formula; symmetry; system; method; remark; surface energy [J/m²]
Ge2SeTe; R3m; (11-20) surface, 8.2 Å film; vdW-DF3-opt2; doubtful: it includes the strain energy of another functional's geometry; 0.44
MgTiAu4; P4/mmm, no. 123; (110) facet, d_slab = 4.8 Å; r2SCAN+SOC; doubtful: it includes the strain energy of another functional's geometry; 1.09
La3Ag2Zn; P4/mmm, no. 123; (101) facet, d_slab = 10.6 Å; PBEsol; -; 1.12
NaPSe3; C2/m; (010) surface, 7.7 Å film; r²SCAN; -; 0.20
Sc3Co2Pd; P4/mmm, no. 123; (110) facet, d_slab = 8.9 Å; r2SCAN+rVV10; -; 1.93
Ag2Al; Cm, no. 8; (010) facet, d_slab = 7.3 Å; PET-MAD-S 1.6 (machine-learned potential); -; 1.10
Y2TeSe; P63/mmc; (11-20) surface, 6.1 Å film; PET-MAD-S 1.6 (machine-learned potential); -; 0.89
Ca6NiSb2; P-62m, no. 189; (10-10) facet, d_slab = 7.1 Å; SevenNet-l3i5 (machine-learned potential); -; 0.42